| Compound | Space group | Case | Method | Remark | Result |
|---|---|---|---|---|---|
| ScNbP | Pnma | interstitial O | DFT (LDA) | - | O–host binding energy for a single guest atom 4.29 eV; effective volume of one added oxygen atom 9.0 Å^3; ΔM_tot of the cell on adding one O atom 0.00 Bohr magnetons |
| orthorhombic iridium monosilicide | - | oxygen interstitial | DFT-r2SCAN | with the framework broken | O–host binding energy for a single guest atom 0.20 eV |
| A15 Nb₃Te | - | oxygen interstitial | DFT-r2SCAN | - | O–host binding energy for a single guest atom 2.40 eV; effective volume of one added oxygen atom 13.9 Å^3; ΔM_tot of the cell on adding one O atom 0.00 Bohr magnetons |
| schafarzikite (FeSb₂O₄) | - | native oxygen interstitial | r2SCAN+U | - | O–host binding energy for a single guest atom 1.27 eV; effective volume of one added oxygen atom -11.1 Å^3; ΔM_tot of the cell on adding one O atom 2 Bohr magnetons; magnitude of the volume change on inserting one O atom 11.06 Å^3 |